Compound & Symmetry & Functional & Remark & ΔE$_{mix}$ vs. R-3m Mg$_2$Pd$_3$Si and R-3m Cd$_2$Pd$_3$Si [meV per atom] \\
\hline
MgCdPd$_3$Si & R3m & DFT-HSE06 & doubtful: the cell and its end members may not have kept one structure & -10.92 \\
ordered Mg$_{1.5}$Cd$_{0.5}$Pd$_3$Si & R3m & PET-MAD-S 1.6 (machine-learned potential) & doubtful: the cell and its end members may not have kept one structure & -5.270 \\